Computed values

We ran MS-PBEl on a neutral zirconium-site vacancy (site 1 of 3) in Hf1 P2 Sb2 Zr3 (P3m1) (relative to the pure elements, supercell of 32 atoms) (remark: doubtful: it includes the strain energy of another functional's geometry) and found that its E_f is 3.81 eV.
When a neutral Ga-on-Pt antisite (site 3 of 4) in Hf2Pt9Ga (P4/mmm) (24-atom cell, from the pure elements) is calculated with r2SCAN+D3(BJ)-ATM, the E_f is 1.26 eV.
When a neutral germanium-site vacancy (site 4 of 4) in Ge4 Sn1 (C2/m) (supercell of 30 atoms, under tin-rich conditions) is calculated with HSE (remark: doubtful: it includes the strain energy of another functional's geometry), the E_f is 2.98 eV.
We ran rev-vdW-DF2 on the neutral vacancy (site 1 of 4) in elemental sulfur (P212121) (relative to the pure elements, supercell of 32 atoms) and found that its E_f is 0.18 eV.
We ran PET-OMat-S (machine-learned potential) on a neutral helium interstitial defect in Mn2 Ti1 (Fd-3m) (supercell of 24 atoms, under manganese-rich conditions) and found that its E_f is 41.75 eV.
When a neutral molybdenum-site vacancy in C5 Mo1 Nb1 W3 (P3m1) (relative to the pure elements, supercell of 40 atoms) is calculated with r²SCAN, the E_f is 5.95 eV.
When neutral antisite platinum on the bismuth sublattice in Bi1 In1 Pt5 (P4/mmm) (relative to the pure elements, supercell of 28 atoms) is calculated with HSE (remark: doubtful: it includes the strain energy of another functional's geometry), the E_f is 1.85 eV.
When neutral antisite molybdenum on the tungsten sublattice in Mo2 Ru5 W1 (Fmm2) (relative to the pure elements, supercell of 32 atoms) is calculated with r²SCAN, the E_f is 0.03 eV.
We ran PET-OMat-S (machine-learned potential) on a neutral silicon-site vacancy (site 6 of 7) in Ge1 Si7 Ti3 W1 (P2) (relative to the pure elements, supercell of 36 atoms) and found that its E_f is 1.97 eV.
We ran mBEEF on a neutral boron interstitial defect in Bi1 Se5 Y6 (C2/m) (relative to the pure elements, supercell of 36 atoms) (remark: doubtful: it includes the strain energy of another functional's geometry) and found that its E_f is 2.48 eV.
When a neutral selenium-site vacancy in Cd3 Se4 Zn1 (P-43m) (relative to the pure elements, supercell of 32 atoms) is calculated with DFT-LDA (remark: doubtful: it includes the strain energy of another functional's geometry), the E_f is 3.19 eV.
When a neutral Cu vacancy in Ba2Sr2Cu (P4/mmm) (30-atom cell, from the pure elements) is calculated with PET-OMAD-S (machine-learned potential), the E_f is -0.18 eV.